{"compound": "Ca5TeSe4", "space_group": "I4/m", "system": "(110) surface, ending in half a plane of CaTe over CaSe", "method": "r²SCAN+rVV10", "surface relaxation Δz of the outer Ca atoms (relative to the slab center, outward positive) [angstrom]": -0.20, "surface relaxation Δz of the outer Te atoms (relative to the slab center, outward positive) [angstrom]": 0.27}
{"compound": "VF4", "space_group": "P21/c", "system": "(100) surface, ending in F over F and V", "method": "r²SCAN+U+rVV10", "surface relaxation Δz of the outer F atoms (relative to the slab center, outward positive) [angstrom]": 0.01}